When an O atom (bonded to 1 H at 0.97 Å and 2 Al at 1.85 to 2.05 Å; bonded to the added H; 3.9 Å into the amorphous Al2O3 from the interface at the N face (000-1) of GaN) at interstitial H (charge +1; 3.5 Å into the amorphous Al2O3 from the interface at the N face (000-1) of GaN) in a stack of Al2O3/GaN(0001) is calculated with HSE06 ΔSCF (remark: atoms' shifts narrowly missed their lab check; one small model of the interface; the glass has partly ordered; includes a wider rearrangement of the stack), the O 1s binding energy shift relative to the average inside the defect-free amorphous Al2O3 is 1.32 eV.

We ran HSE06 ΔSCF on an O atom (bonded to 2 Si at 1.63 Å with an angle of 163°; 3.3 Å from the defect's centre; 2.2 Å into the amorphous SiO2 from the interface) at a Si dangling bond (backed by three Si) with added F (charge 0; at the interface) in a stack of Si(001) with an overlayer of SiO2 (remark: atoms' shifts narrowly missed their lab check; one small model of the interface) and found that its O 1s binding energy shift relative to the average inside the defect-free amorphous SiO2 is -0.14 eV.

When B on C's site next to O on C's site in C (Fd-3m) (charge +1, atom: O with 3 C at 1.63 Å and 1 B at 1.69 Å, part of the defect) is calculated with r2SCAN ΔSCF (remark: such values missed their lab check; less sure, as charge may have moved towards the hole), the O 1s binding energy minus that of interstitial oxygen in charge state 0 is 3.77 eV and the final-state component of the O 1s CLS (vs. O_i with q = 0) is -1.96 eV.

When interstitial H in MgO (Fm-3m) (charge +1, atom: O with 1 H at 0.98 Å and 6 Mg at 2.17 to 2.29 Å, 1.0 Å from the defect) is calculated with r2SCAN ΔSCF (remark: such values missed their lab check; r2SCAN's shift here is over 25% off that measured for like bonds), the O 1s BE shift vs. pristine crystal is 3.27 eV, the initial-state contribution to the O 1s core-level shift relative to the perfect crystal is 2.94 eV and the core-hole screening component of the oxygen 1s XPS chemical shift vs. the defect-free crystal is 0.33 eV.